Calculated properties

compound, case, theory, remark, result
non-crystalline InGaZnO4 carrying 6.9 OH per nm² of surface, "surface Zn atom (bonded to 4 O; 2.6 Å below the adsorbate-free surface's top heavy atom) beside the adsorbed product of the step O-H* + O-HfCl3* → (O)2HfCl2* + HCl (earlier: HfCl4 binds at O-H and loses Cl as HCl), coverage 0.86 × 10¹⁴ cm⁻²", r²SCAN ΔSCF on r²SCAN+rVV10 geometries, "its lab check passed, but had no case like this; one small patch, and a learned potential made the glass; the surface is metastable, as it has a lower form; the product may have lower forms", Zn 2p3/2 BE shift from the substrate signal 0.19 eV; initial-state contribution to the Zn 2p3/2 core-level shift relative to the substrate peak 0.06 eV; final-state contribution to the Zn 2p3/2 core-level shift relative to the substrate peak 0.13 eV
vacuum-separated HfO2 (112) slab containing 16 cation planes and constructed from the tetragonal structure (space group P42/nmc), "pristine surface, fixed symmetry, indexed using lattice parameters 3.6, 3.6 and 5.2 Å", r²SCAN+rVV10, not checked against measurements; keeps its phase only while its symmetry is held, E_surf (mean of both faces) 2.10 J/m^2; ΔE vs. bulk monoclinic (P21/c) 424.9 meV per cation; E − E_min (E_min: lowest energy found for this film) 85 meV per cation; absolute difference in E_vac between the top and bottom surfaces 0.00 eV